crystal, symmetry, theory, ZnSiN2–MgSiN2 mixing energy (Pna21 endmembers as reference) [meV per atom]
MgZnSi2N4, Pc, PET-MAD-S 1.6 (machine-learned potential), -4.019